{"compound": "(100) YRu2P2 surface", "space_group": "I4/mmm", "system": "thickness t = 6.0 Å", "method": "r²SCAN+SOC", "D(E) averaged from about 0.2 eV below to about 0.2 eV above E_F [states/eV per atom]": 0.527}
{"compound": "Cs3RbBa4I12", "space_group": "Pm", "method": "DFT (PBEsol)", "electron effective mass m* [m₀]": 0.95}
{"compound": "(100) WRuO4 surface", "space_group": "P-421m", "system": "thickness t = 4.8 Å", "method": "DFT (PBE)", "VBM depth below vacuum [eV]": 5.10}
{"compound": "CuCrS2", "space_group": "R3m", "system": "Pd substituting for Cu, 1 in 7", "method": "DFT (PBEsol)", "substitution energy E_sub [eV]": 0.33}
{"compound": "Ga2PSb", "space_group": "P3m1", "system": "Te_Sb, 1 out of 9", "method": "DFT (LDA)", "remark": "doubtful", "D(E) averaged from about 0.4 eV below to about 0.4 eV above E_F [states/eV per atom]": 0.121}
{"compound": "HgIn2", "space_group": "I4/mmm", "system": "Cd_In, 25% Cd doping", "method": "PBE+D3(BJ)", "D(E) averaged from about 0.4 eV below to about 0.4 eV above E_F [states/eV per atom]": 0.388}
{"compound": "Li2AgP", "space_group": "P63/mmc", "system": "Cd_Li, 25% Cd doping", "method": "DFT (PBE)", "D(E) averaged from about 0.4 eV below to about 0.4 eV above E_F [states/eV per atom]": 0.211}
{"compound": "PtS2 (platinum disulfide)", "space_group": "P-3m1", "system": "atomically thin sheet, number of layers: 1", "method": "DFT (PBEsol)", "remark": "doubtful: it includes the strain energy of another functional's geometry", "cleavage energy [J/m²]": 0.11}